First-principles data

The T2 (I3) stacking fault on (0001) in GaP [P63mc, no. 186] was studied in LDA on r2SCAN geometries, where its step in an electron's potential energy across the fault (going towards the cation face) equals 0.014 eV. Within RPBE + harmonic transition-state theory on rescaled r2SCAN geometries and vibrations, C migration by the interstitial mechanism in RuAl [Pm-3m] (remark: not checked against measurements) is found to have a log10 of the diffusivity in m²/s (100 °C) of -27.1, a log10 of the diffusivity in m²/s (400 °C) of -17.8, a log10 of the diffusivity in m²/s (800 °C) of -13.4, an activation energy of diffusion (Arrhenius slope at 400 °C) of 1.56 eV and a log10 of the diffusion prefactor D0 in m²/s (400 °C) of -6.2. The reaction CoCp(CO)2 → C7H4CoO2* + H* (by C-H scission; CoCp(CO)2 = dicarbonyl(cyclopentadienyl)cobalt) at a full inhibitor layer of butanethiol (bound by BuSH → C4H9S* + ½ H2; 5.7 per nm²) on bare (0001) face of ruthenium (A = 1.57 nm² per cell) was studied in r2SCAN+rVV10 (remark: an unconfirmed saddle; the inhibitors move aside, over an unknown barrier), where its reacting C-H distance at the transition state equals 1.48 Å, its reacting H-Ru distance at the transition state equals 1.69 Å and its reacting C-Ru distance at the transition state equals 2.16 Å. Within HSE06 on r2SCAN geometries, an O atom (bonded to 1 In, 1 Ga and 1 Zn at 1.83 to 2.07 Å) in am-InGaZnO4 (quenched sample no. 4, free of defects) (remark: such values missed their lab check; a learned potential made the glass) is found to have a quadrupole coupling C_Q of ¹⁷O of 4.90 MHz. The band of the umbrella of CH3 bonded to C (3 modes per cell) at the reacting site after the step AsH2C(CH3)3(g) → AsHC(CH3)3* + H* (at two bonded surface atoms (bare Al and bare As)) on clean AlAs(110) (in-plane cell area of 1.4 nm²) was studied in PBEsol (remark: not checked against measurements; the product may have lower forms), where its infrared intensity (per cell, field normal to the surface) equals 8.3 km/mol. Within rev-vdW-DF2, the band of the Si-O stretch of OH bonded to Si (mixed with the motion of the slab's own bonds; the lower in wavenumber of 2 such; one mode per cell) at the reacting site after the step O-H* + Mo(NtBu)2(NMe2)2 → O-Mo(NtBu)2(NMe2)* + HNMe2 on hydroxylated α-cristobalite SiO2(101) (single silanols, 4.9 OH/nm²) (in-plane cell area of 1.6 nm²) (remark: such values missed their lab check in r2SCAN+rVV10; the product may have lower forms) is found to have a harmonic wavenumber of 876 cm-1. A Ga atom (bonded to 5 O at 1.87 to 1.98 Å) in amorphous oxide with a metal composition of In:Ga:Zn = 1:2:1 (quenched sample no. 4, free of defects) was studied in LAK on r2SCAN geometries (remark: such values missed their lab check; a learned potential made the glass), where its quadrupole coupling C_Q of ⁷¹Ga equals 14.8 MHz. Within r2SCAN-D4//ωB97X-D3(BJ), the gas-phase dissociative electron attachment e⁻ + GaH(NMe2)2 → GaH(NMe2) + NMe2⁻ (remark: not checked against measurements) is found to have a thermochemical threshold energy at 0 K of 2.52 eV. the gas-phase dissociation Ga(OiPr) → Ga + OiPr was studied in PBE0-D3(BJ)//ωB97X-D3(BJ) (remark: not checked against measurements), where its bond dissociation energy at 0 K equals 3.98 eV. N interstitial at the perfect 60° dislocation in Si [Fd-3m, no. 227] (Burgers vector 1/2⟨110⟩, line along ⟨110⟩, glide plane (111), core structure: glide set, with a 5/7 ring and its core atoms paired along the line, one defect per 15.4 Å of line) was studied in r2SCAN (remark: this method missed its lab check), where its binding energy to the dislocation (positive if they attract, Fermi level 0.21 eV above the valence band) equals 1.91 eV and its binding energy to the dislocation (positive if they attract, Fermi level 0.34 eV above the valence band) equals 1.94 eV. the gas-phase addition reaction of MoO2I2 with SiH4 giving MoO(SiH3)(OH)I2 was studied in r2SCAN-D4//ωB97X-D3(BJ) (remark: not checked against measurements), where its reaction enthalpy at 298 K equals 50.3 kJ/mol. an interstitial H2 molecule in amorphous In-Ga-Zn oxide (In:Ga:Zn = 1:3:6) (mean over sites beside voids, Fermi level at the conduction band minimum, against H2 gas) was studied in HSE06 (relaxed in HSE06) (remark: a learned potential made the glass; not checked against measurements), where its formation energy (charge 0, where H2 stays whole) equals 0.14 eV. the reaction Al(CH3)3* + MoO2Cl2* → Al(CH3)3Cl* + MoO2Cl* on Mo(111) was studied in r2SCAN+rVV10//rev-vdW-DF2 (remark: the same calculation in rev-vdW-DF2 missed its lab check; only an estimate, as no saddle converged), where its activation barrier from the separately adsorbed reactants equals 2.18 eV. Within G0W0@PBEsol on r2SCAN+rVV10 geometries, rocksalt-structured MgO (coherent (111) epitaxy on VN, no misfit relaxation, film symmetry R-3m) (remark: not checked against measurements) is found to have a calculated band gap of 8.16 eV. Within HSE06, an oxygen interstitial defect (O_{i}) in AsIn (remark: a further charge may be stable; a lower state may be missing; this method missed its lab check) is found to have an only stable charge of 0.00 e. Substitutional fluorine on the oxygen site next to a hydrogen interstitial defect (F_{O}–H_{i}) in monoclinic HfO2 (charge +1, spin 1/2, on the O site with 3 Hf at a mean 2.08 Å, about C1 symmetry, nucleus: Hf with 7 O at 2.06 to 2.25 Å, 3.2 Å from the atom with the most spin) was studied in PBEsol on HSE06 geometries (remark: this charge is never the stable one), where its net spin on the atom (in its Voronoi cell) equals 0.135 electrons. delta-Al3Pd2 [P-3m1, no. 164] was studied in rev-vdW-DF2, where its shortest Al-Al distance equals 2.869 Å, its shortest Al-Pd distance equals 2.529 Å and its shortest Pd-Pd distance equals 2.943 Å. Within rev-vdW-DF2, dissociation of adsorbed SiClF2 into SiClF* and F* on Si-terminated t-WSi2(112) (tetragonal) (remark: this method missed its lab check; the surface itself rearranges) is found to have an activation barrier from the adsorbed reactant of 0.35 eV. Within PBEsol, Zr-substituted perovskite SrTiO3 (4 Zr on Ti sites per 8 formula units) (one quasi-random cell, stress-free, space group Cc) (remark: not checked against measurements) is found to have a calculated band gap of 2.64 eV. Within B2GP-PLYP-D3(BJ)//ωB97X-D3(BJ), gaseous Fe(CO)4(OH2)⁺ (doublet, cation of: aquatetracarbonyliron) is found to have an electronic energy of the quartet relative to the doublet of 1.01 eV. AgTe3 [Im-3m, no. 229] (geometry optimized at the r²SCAN level) was studied in LAK (remark: without dispersion, so weakly bound layers or chains may lie too far apart; the lattice has imaginary phonons at 295 K in one or more functionals), where its mean Fermi velocity equals 10.9 ×10⁵ m/s. the transfer of the acetylacetonate ligand from adsorbed Al(CH3CH(CH2)CH3)2(acac) to the Al/Ir-terminated IrAl(110) surface to leave adsorbed Al(CH3CH(CH2)CH3)2 (acac: acetylacetonate) was studied in harmonic transition-state theory on r2SCAN+rVV10//rev-vdW-DF2 (remark: the same calculation in rev-vdW-DF2 missed its lab check on barriers; an earlier saddle may be higher; no saddle, and the path may rise further), where its log10 of the forward rate constant in s⁻¹ (200 °C) equals 9.1, its log10 of the forward rate constant in s⁻¹ (300 °C) equals 9.7, its log10 of the forward rate constant in s⁻¹ (400 °C) equals 10.1, its log10 of the backward rate constant in s⁻¹ (300 °C, per site at unit coverages) equals 9.1 and its log10 of the reaction probability per collision from the gas (300 °C) equals 0.0. Within PBEsol, wurtzite Al0.83Sc0.17N with 8.33% Lu on the cation sublattice (σ = 0, Al36Sc8Lu4N48 SQS (one configuration), homogeneous P reversal, wurtzite → h-BN-like → inverted wurtzite) (remark: the same calculation in r2SCAN+rVV10 missed its lab check; real films switch at far lower fields) is found to have an intrinsic coercive field from the path's steepest slope (forward) of 15.0 MV/cm and an intrinsic coercive field from the path's steepest slope (backward) of 14.8 MV/cm. Within optB86b-vdW on r2SCAN geometries, W_{i} diffusion in NV2 [P-31m, no. 162] (remark: not checked against measurements) is found to have an energy of the true interstitial above the lowest form, where it takes a host atom's site of 0.65 eV. Within LAK on r2SCAN geometries, a Zn atom (bonded to 4 O; 3.51 Å from the defect) at an O vacancy holding one H (charge +1; as H on metal; the missing O was bonded to 1 In and 3 Zn; nearest metals Zn at 1.9 Å, In at 2.1 Å, Zn at 2.3 Å, Zn at 2.8 Å and Zn at 3.2 Å) in amorphous InZnO_x (In/Zn = 1/3) (remark: such values missed their lab check; a learned potential made the glass) is found to have a quadrupole coupling C_Q of ⁶⁷Zn of 18.2 MHz. Within RPBE on rescaled rev-vdW-DF2 geometries, the Pt_Ti defect 1.0 Å beneath the Si-terminated (111) surface of C54-TiSi2 (axes chosen so that a < b < c) (remark: the same calculation in rev-vdW-DF2 missed its lab check on pure metals; the clean surface is partly reconstructed) is found to have a substitution energy (Pt taken from solid Pt, Ti returned to solid Ti) of 0.14 eV and a segregation energy (from the like site 4.7 Å deep, negative if this site is favored) of -1.20 eV. Within r2SCAN+rVV10, a pseudomorphic Nb overlayer on W(110) at 1 ML coverage (remark: the added element's arrangement is assumed) is found to have a d-band centre of top-layer Nb relative to the Fermi level of 0.77 eV. Within r2SCAN-D4//ωB97X-D3(BJ), the gas-phase abstraction TiBr4 + SiH3 → TiBr3 + SiH3Br (remark: the same calculation in ωB97M-V missed its lab check on transition metals' reaction enthalpies) is found to have a reaction enthalpy at 298 K of -41.7 kJ/mol. Within ωB97M-V//r2SCAN+rVV10, the reaction AlCl3(CO)* + CO(g) → AlCl3(CO)2* at a top Al atom (originally bonded to 3 O) on bare a-Al2O3 (surface area of 1.11 nm² per cell) (remark: not checked against measurements; a state may be metastable; one patch of a glass that a learned potential made) is found to have a reaction energy of the ligand's uptake of 0.08 eV. the cyclo-CH2CH2CH2CHCH adsorption structure on NiAl(110) with Al/Ni surface termination was studied in detailed balance with unit sticking on r2SCAN+rVV10//rev-vdW-DF2 (remark: the same calculation in rev-vdW-DF2 missed its lab check on binding energies), where its log10 of the desorption rate constant in s⁻¹ (200 °C) equals 10.5, its log10 of the desorption rate constant in s⁻¹ (300 °C) equals 11.4 and its log10 of the desorption rate constant in s⁻¹ (400 °C) equals 12.0. ZrO2 (polar orthorhombic, No. 29) doped with Ga and Ta on 6.25% and 6.25% of the cation sites respectively (stress-free, one Zr28Ga2Ta2O64 SQS, most favourable unconstrained ferroelectric reversal path identified in a cell of 32 f.u.) was studied in LDA (remark: not checked against measurements), where its switching barrier equals 18.9 meV per formula unit. Within PBEsol, the ledge along [011] on the (100)-oriented surface of Cu [Fm-3m, no. 225] (unreconstructed monatomic step, vicinal (11 -1 1) surface, terrace width 13.9 Å, averaged over Cu atoms with coordination number 8 (cutoff 3.03 Å)) is found to have an outward displacement from the bulk site (normal to the vicinal surface) of -0.06 Å, a mean change in its bond lengths from the bulk of -0.9 % and a centre of its occupied d states (relative to the Fermi level) of -2.46 eV.